Compound; System; Method; Remark; F 1s binding energy (referenced to the vacuum level of the adsorbate-free surface, calibrated to one measured line) [eV]
hydroxyl-covered monoclinic HfO2(001) with a bridging OH density of 7.6 × 10¹⁴ cm⁻²; "F atom (bonded to B; accepting an H bond from O; one of 2 alike) of intact adsorbed BF3, at a coverage of 0.95/nm²"; r²SCAN ΔSCF on r²SCAN+rVV10 geometries; its lab check passed, but had no case like this; 691.22